GW (G₀W₀@PBE) predicts that Zn2SeS (space group P-4m2) (-1% biaxial strain in the (001) plane) has a calculated lowest direct band-gap energy E_dir of 2.687 eV.